DFT results

r2SCAN gives Cl substituting for Cr in C40 CrSi2 (space group P6222) (1 in 9) a unit-cell edge length a of 4.421 Å, a length of lattice vector c of 6.431 Å, an avg. dopant–NN distance (10 neighbors) of 2.679 Å and an atomic volume change ΔΩ/Ω0 of 4.925 %.

r2SCAN predicts that LaZnRhGe2 (lanthanum zinc rhodium germanide) (space group I-4m2) has a unit-cell edge length a of 4.207 Å, a length of lattice vector c of 10.71 Å, a mass density of 7.930 g/cm³, an avg. NN distance rNN of 2.662 Å and a minimum atomic pair distance r_min of 2.516 Å.

r2SCAN gives intermetallic Ir2AgZn9 (space group P4/mmm) a unit-cell edge length a of 3.825 Å and a length of lattice vector c of 11.47 Å.

r2SCAN predicts that Ti3Ta4NbC4 (space group P3m1) has a unit-cell edge length a of 3.092 Å and a length of lattice vector c of 19.73 Å.

rVV10 predicts that Cr substituting for Ta (site 1 of 2) in 6R-TaSe2 (space group R3m) (1 in 8) has a unit-cell edge length a of 3.518 Å, a length of lattice vector c of 38.09 Å, an avg. dopant–NN distance (6 neighbors) of 2.561 Å and an atomic volume change ΔΩ/Ω0 of -0.002 %.

r2SCAN predicts that intermetallic RhAuCu14 (space group Amm2) has a unit-cell edge length a of 8.324 Å, a unit cell dimension b of 5.288 Å and a length of lattice vector c of 8.792 Å.

r2SCAN predicts that SnSi2Ge3 (space group P-4m2) has a unit-cell edge length a of 4.051 Å and a length of lattice vector c of 17.25 Å.

r2SCAN predicts that PdTe2 (space group Pnma) has a unit-cell edge length a of 14.14 Å, a unit cell dimension b of 4.076 Å and a length of lattice vector c of 5.280 Å.

r2SCAN gives intermetallic TiNbMo4Ru2 (space group R-3m) a unit-cell edge length a of 4.430 Å, a length of lattice vector c of 21.66 Å, a mass density of 9.832 g/cm³, an avg. NN distance rNN of 2.675 Å and a minimum atomic pair distance r_min of 2.643 Å.

r2SCAN predicts that S substituting for Se in Cu2HgSnSeTe3 (space group Cm) (1 in 4) has a unit-cell edge length a of 8.684 Å, a unit cell dimension b of 8.697 Å, a length of lattice vector c of 7.422 Å, an avg. dopant–NN distance (4 neighbors) of 2.440 Å and an atomic volume change ΔΩ/Ω0 of -0.855 %.

PBEsol predicts that Fe substituting for Mn in Ba2CaMnO6 (barium calcium manganese oxide) (space group Fm-3m) (1 in 4) has a unit-cell edge length a of 8.139 Å, an avg. dopant–NN distance (6 neighbors) of 1.848 Å and an atomic volume change ΔΩ/Ω0 of 0.149 %.

r2SCAN gives CrIr (space group Cmmm) a unit-cell edge length a of 5.691 Å, a unit cell dimension b of 6.708 Å, a length of lattice vector c of 2.692 Å, a mass density of 15.78 g/cm³, an avg. NN distance rNN of 2.404 Å and a minimum atomic pair distance r_min of 2.201 Å.

r2SCAN predicts that Hg substituting for Cd (next to 4 S) in CdZn3S3Se (space group P3m1) (1 in 8) has a unit-cell edge length a of 3.925 Å, a length of lattice vector c of 26.04 Å, an avg. dopant–NN distance (4 neighbors) of 2.525 Å and an atomic volume change ΔΩ/Ω0 of 0.067 %.

r2SCAN gives In substituting for Si (site 3 of 5) in Ta3Si5C8 (space group Pm) (1 in 10) a unit-cell edge length a of 5.708 Å, a unit cell dimension b of 3.216 Å, a length of lattice vector c of 10.62 Å, an avg. dopant–NN distance (4 neighbors) of 2.202 Å and an atomic volume change ΔΩ/Ω0 of 2.930 %.

r2SCAN predicts that In5Ga2AsSb6 (space group P1) has a unit-cell edge length a of 4.507 Å, a unit cell dimension b of 10.05 Å and a length of lattice vector c of 11.03 Å.

r2SCAN predicts that Te substituting for In in hexagonal InGaO3 (space group P6_3/mmc) (1 in 6) has a unit-cell edge length a of 3.357 Å, a length of lattice vector c of 12.12 Å, an avg. dopant–NN distance (6 neighbors) of 2.202 Å and an atomic volume change ΔΩ/Ω0 of 2.088 %.